Computed values

HSE06 hybrid DFT gives La2CdCoO6 (R-3) a calculated E$_{g}$ (direct) of 2.77 eV.

r2SCAN+rVV10 predicts that monoclinic AgAsBa$_{4}$I$_{2}$ (P2/m) has a Ba–Ag nearest-neighbor distance of 3.20 Å, a Ba–As nearest-neighbor distance of 3.22 Å and a Ba–I nearest-neighbor distance of 3.57 Å.

r2SCAN meta-GGA predicts that orthorhombic V-Pt compound VPt (Pmma) has a plasma energy ħω_p of 3.04 eV, a Fermi velocity v$_{F}$ (rms) of 2.85 ×10⁵ m/s, a ρλ of 17.6 ×10⁻¹⁶ Ω m², a plasma frequency along the direction where it is lowest of 2.25 eV, a highest plasma frequency ω$_{p}$ in any direction of 3.69 eV and a ρ$_{0λ}$ along the best axis of 13.7 ×10⁻¹⁶ Ω m².

r2SCAN meta-GGA predicts that hexagonal ordered Hf$_{2}$CTe$_{0.5}$S$_{0.5}$ (P-6m2) has a stiffness coefficient c$_{11}$ of 301 GPa, a stiffness coefficient c$_{12}$ of 82.1 GPa, a stiffness coefficient c$_{13}$ of 98.0 GPa, a stiffness coefficient c$_{33}$ of 321 GPa and a stiffness coefficient c$_{44}$ of 128 GPa.

r2SCAN meta-GGA gives hexagonal Sc-Ni-Ru compound Sc$_{2}$Ni$_{3}$Ru (P6$_{3}$/mmc) a shortest Ni–Ni bond length of 2.39 Å, a Ni–Ru nearest-neighbor distance of 2.52 Å and a Sc–Ru nearest-neighbor distance of 2.85 Å.

In the lab, MgTe (wurtzite (B4), P63mc) shows a formation enthalpy of -208 kJ/mol (298 K). r2SCAN+rVV10 predicts that orthorhombic magnesium telluride (Pmmn) has an E$_{form}$ of -0.95 eV/atom.

r2SCAN meta-GGA predicts that trigonal magnesium hexafluorogermanate (P312) has an E$_{form}$ of -3.12 eV/atom.

r2SCAN meta-GGA predicts that tetragonal zirconium rhodium phosphide (ZrRh$_{5}$P) (P4/mmm) has a mean Bader charge on zirconium atoms of 1.77 e, a mean Bader charge on rhodium atoms of -0.35 e and a mean Bader charge on phosphorus atoms of -0.02 e.

r2SCAN meta-GGA gives rhombohedral thallium hafnium fluoride (Tl$_{3}$HfF$_{7}$) (R3m) a bulk elastic modulus of 32 GPa.

r2SCAN meta-GGA gives hexagonal zirconium manganese carbide (ZrMnC) (P-62m) a mean local plus induced spin moment per Mn atom of 2.56 Bohr magnetons.

r2SCAN meta-GGA gives tetragonal barium hafnium oxide (Ba$_{3}$Hf$_{2}$O$_{7}$) (I4/mmm) an n-type DOS effective mass of 1.5 m0, a N$_{c}$ at 300 K of 4.4e+19 cm⁻³, a gap to the next-higher conduction band of 0.00 eV, an effective hole mass of 2.7 m0, a hole DOS effective mass of 8.4 m0 and an effective DOS N$_{v}$ (T = 300 K) of 6.2e+20 cm⁻³.

r2SCAN+rVV10 gives trigonal ordered HfSe$_{1.5}$S$_{0.5}$ (P-3m1) an ab-plane effective electron mass of 0.49 m0 and a c-axis electron effective mass of 1.5 m0.

r2SCAN+U gives Tl2BaWF8 (P-1) an E$_{form}$ of -2.82 eV/atom.

HSE06 hybrid DFT gives monoclinic HfO$_{7}$Si$_{2}$V (C2) a largest absolute integrated magnetization in any V atomic sphere of 2.28 Bohr magnetons.

HSE06 hybrid DFT gives Ag2GeF8 (C2/m) a calculated bandgap of 2.50 eV.

r2SCAN meta-GGA predicts that La3Rh7Zn2 (R-3m) has an electric field gradient (EFG) V$_{zz}$ at zinc nuclei of -7.71 ×10²¹ V/m², a Zn-site field-gradient asymmetry parameter of 0.00, an abs(C$_{Q}$) for Zn of 22.7 MHz and a highest Zn NQR frequency of 6.82 MHz.

r2SCAN meta-GGA predicts that orthorhombic copper aluminum fluoride (Cu$_{2}$AlF$_{6}$) (Pnnm) has a rate of change of the band gap with pressure of -8.5 meV/GPa, a calculated slope of E$_{g}$ versus the natural logarithm of volume of 0.37 eV, a calculated derivative of the smallest direct gap with respect to ln V of 0.44 eV, a normalized volume derivative of the magnetic moment, (V/M)(dM/dV) of 0.06 and a bulk modulus (K) of 42.9 GPa.

r2SCAN+rVV10 gives monoclinic potassium chromium telluride (KCr$_{5}$Te$_{8}$) (C2/m) an electron occupation of the 3p subshell per potassium atom of 6.0, a normalized first moment of the occupied K 3p projected density of states about E$_{F}$ of -15.11 eV, an electron occupation of the 3d subshell per chromium atom of 4.9, a normalized first moment of the occupied Cr 3d projected density of states about E$_{F}$ of -2.39 eV, an electron occupation of the 5s subshell per tellurium atom of 1.8 and a normalized first moment of the occupied Te 5s projected density of states about E$_{F}$ of -11.37 eV.

r2SCAN meta-GGA predicts that hexagonal strontium bismuth oxide (SrBi$_{2}$O$_{6}$) (P6$_{3}$/mcm) has an n-type DOS effective mass of 0.45 m0, a N$_{c}$ at 300 K of 7.6e+18 cm⁻³, a gap to the next-higher conduction band of 0.71 eV, an effective hole mass of 2.1 m0, a hole DOS effective mass of 3.6 m0 and an effective DOS N$_{v}$ (T = 300 K) of 1.7e+20 cm⁻³.

r2SCAN meta-GGA gives monoclinic BiCNa$_{2}$O$_{7}$P (P2$_{1}$/m) an electric field gradient (EFG) V$_{zz}$ at sodium nuclei of -0.68 ×10²¹ V/m², a Na-site field-gradient asymmetry parameter of 0.47, an abs(C$_{Q}$) for Na of 1.71 MHz, a highest Na NQR frequency of 0.884 MHz, an electric field gradient (EFG) V$_{zz}$ at bismuth nuclei of -22.7 ×10²¹ V/m² and a Bi-site field-gradient asymmetry parameter of 0.03.

r2SCAN+rVV10 gives triclinic potassium silver tin bromide (KAgSn$_{2}$Br$_{6}$) (P1) a Sn–Br nearest-neighbor distance of 2.70 Å, an Ag–Br nearest-neighbor distance of 2.80 Å and a K–Br nearest-neighbor distance of 3.32 Å.

r2SCAN meta-GGA predicts that hexagonal La$_{4}$MnOS$_{6}$ (P6$_{3}$mc) has a mean Bader charge on lanthanum atoms of 1.97 e, a mean Bader charge on manganese atoms of 1.20 e, a mean Bader charge on oxygen atoms of -1.36 e and a mean Bader charge on sulfur atoms of -1.28 e.

r2SCAN+rVV10 predicts that Cd2Sb3I (C2/c) has a mean atomic volume of 32.9 A^3/atom.

r2SCAN meta-GGA predicts that D019 lanthanum trialuminide (remark: metallic, and in good metals electrons carry most of the heat) has an electronic thermal conductivity κ$_{e}$ at 300 K estimated using the Wiedemann-Franz law of 29 W/mK, a B/G of 1.56, a longitudinal speed of sound of 5.45 km s⁻¹, a transverse speed of sound of 3.20 km s⁻¹, an average elastic wave velocity v$_{m}$ of 3.55 km s⁻¹, a Debye temperature of 375 K and a κ$_{min}$ of 0.83 W/mK.